DFT results

tetragonal Al2AsPO8 [#82] by GGA-PBE => average electron effective mass 0.75 m0
monoclinic Ge2Bi2Se5 [#8] by GGA-PBEsol => average electron effective mass 0.13 m0
ZnGeSn2O6 [R3] by r²SCAN => average electron effective mass 1.10 m0
monoclinic Cs3RbGa4S8 [#5] by GGA-PBE => average electron effective mass 0.33 m0
orthorhombic InAl2P2As [#44] by SCAN (remark: doubtful) => average electron effective mass 0.34 m0
tetragonal SrCaBa2Zr4O12 [#139] by DFT-LDA => average electron effective mass 0.47 m0
Cs2InAlBr2Cl4 [I4/mmm] by GGA-PBE => average electron effective mass 0.42 m0
rhombohedral BiSbSe2Te [#160], nanosheet, 2 monolayers by RPBE+D3 => average electron effective mass 0.10 m0